- GeH/PbI$_{2}$ van der Waals heterostructure: r²SCAN+rVV10 with HSE06 band edges conduction band lineup (GeH measured from PbI$_{2}$) 1.150 eV